- Ba₂GeN in P2₁/c, #14, V(N)×: DFT-r2SCAN change of the net moment by a vacancy 1 μB
- ZrHf₂N in P6₃/mmc, #194, V(N)×: DFT-r2SCAN change of the net moment by a vacancy 0.00 μB
- bismuthinite (Bi₂S₃), V(S)×: r2SCAN+rVV10 change of the net moment by a vacancy 0.00 μB
- Pd₂BaS₄ in P2₁/m, #11, V(S)×: DFT-r2SCAN change of the net moment by a vacancy 0.00 μB
- Na3CaMnN3 in C2/m, neutral N vacancy: DFT-r2SCAN change of the net moment by a vacancy 2.17 μB
- ilmenite-type TiCdO₃, V(Cd)×: DFT-r2SCAN change of the net moment by a vacancy 0.00 μB
- FeRu₂Si in Fm3̄m, #225, V(Fe)×: r2SCAN+rVV10 change of the net moment by a vacancy -7.56 μB
- Nd3Ni6Ga2 in Im-3m, neutral Ni vacancy: DFT-r2SCAN (remark: 4f moments left out) change of the net moment by a vacancy 0.00 μB
- Hg3BeTe4 in P-43m, neutral Te vacancy: r2SCAN+rVV10 change of the net moment by a vacancy 0.00 μB
- Ti₃HfBa₄O₁₂ in I4mm, #107, V(Hf)×: DFT-r2SCAN change of the net moment by a vacancy 2 μB
- MgNa₄Si₂Se₆ in C2, #5, V(Se)×: r2SCANh change of the net moment by a vacancy 0.00 μB
- InGaTeSe in P-6m2, neutral Se vacancy: r2SCAN+rVV10 change of the net moment by a vacancy 0.00 μB
- CaBN in Cmcm, neutral N vacancy: DFT-r2SCAN change of the net moment by a vacancy 0.00 μB
- Ga₂MgGeN₄ in I4̄2m, #121, V(Ga)×: DFT-r2SCAN change of the net moment by a vacancy 3 μB
- BeMgTe₂ in I4̄2d, #122, V(Te)×: r2SCAN+rVV10 change of the net moment by a vacancy 0.00 μB
- VGaO₃ in P1̄, #2, Va(V)×: r2SCAN+U change of the net moment by a vacancy 1 μB